Calculated properties

Task: estimate the r2SCAN on HSE06 geometries result for hafnium-site lutetium paired with oxygen-site fluorine in m-HfO₂ (charge +1, spin 1/2, on the O site with 3 Hf at a mean 2.08 Å, about C1 symmetry, nucleus: Lu with 6 O at 2.14 to 2.38 Å and 1 F at 2.22 Å, part of the defect, 2.38 Å from the atom with the most spin) (remark: the isotropic part lacks core polarization).
Answer: ¹⁷⁵Lu isotropic hyperfine parameter a -11.9 MHz and anisotropic ¹⁷⁵Lu hyperfine constant b (A∥ = a + 2b) 6.95 MHz